Simulation summary

* lead metavanadate (PbV$_2$O$_6$) (space group #162): CHGNet 0.3.0 (machine-learned potential) volume 13.4 Å³/atom